Computed values

| Formula | Symmetry | System | Method | Remark | Result |
|---|---|---|---|---|---|
| niobium molybdenum silicide (NbMoSi) | P-62m, No. 189 | - | r²SCAN | - | energy of formation -0.59 eV/atom |
| gallium aluminum indium nitride (Ga2Al3InN6) | P1, No. 1 | - | r²SCAN | - | density 5.038 g/cm³; mean distance to the nearest neighbour 1.915 Å; lattice constant a 5.523 Å; lattice constant b 5.528 Å; lattice constant c 5.535 Å; mean distance from Al to its 4 nearest neighbours 1.901 Å |
| PdCuAsO | P4/nmm | - | LDA | doubtful: it includes the strain energy of another functional's geometry | energy of formation -0.31 eV/atom |
| calcium palladium germanide (CaPdGe) | P2_1/c, No. 14 | (010) slab, 11.4 Å slab | PET-MAD-S 1.6 (machine-learned potential) | - | surface energy 1.11 J/m2 |